DFT results

We ran r²SCAN on Co1 Sc4 in I4/m, No. 87 and found that its shear modulus G is 31.6 GPa, its elastic modulus is 81.3 GPa, its Poisson's ratio (μ) is 0.29, its D_calc is 3.73 g/cm³, its bulk modulus is 62.7 GPa and its A^U is 2.5.
We ran r²SCAN on Ga4 Ni1 Sc5 in P4/mmm, No. 123 and found that its shear modulus G is 38.6 GPa, its elastic modulus is 101 GPa, its Poisson's ratio (μ) is 0.31, its D_calc is 5.18 g/cm³, its bulk modulus is 89.6 GPa and its A^U is 3.7.
We ran r²SCAN on Mn8 Nb3 Ta1 in P1, No. 1 and found that its shear modulus G is 97.4 GPa, its elastic modulus is 219 GPa, its Poisson's ratio (μ) is 0.12, its D_calc is 8.56 g/cm³, its bulk modulus is 94.9 GPa and its A^U is 0.07.
We ran r²SCAN on Cu2 Ga3 Pd1 in Pmc21, No. 26 and found that its shear modulus G is 46.1 GPa, its elastic modulus is 122 GPa, its Poisson's ratio (μ) is 0.32, its D_calc is 8.64 g/cm³, its bulk modulus is 108 GPa and its A^U is 1.1.